interstitial oxygen in amorphous InGaZnO4, averaged across sites, EF at the CBM, relative to half the O2 energy by HSE06 hybrid DFT (remark: a learned potential made the glass; not checked against measurements, and a related check on crystals missed) → defect formation energy E^f[X^q] for q = 0 0.97 eV, defect formation energy E^f[X^q] for q = -2 -1.03 eV